orthorhombic Hf$_{2}$ZrGeO$_{8}$ in Pmm2, #25 by PBEsol -> density 8.376 g/cm³, mean distance to the nearest neighbour 2.003 Å, lattice constant a 3.499 Å, lattice constant b 3.510 Å, lattice constant c 10.47 Å, mean distance from the Ge site to its 4 nearest neighbours 1.963 Å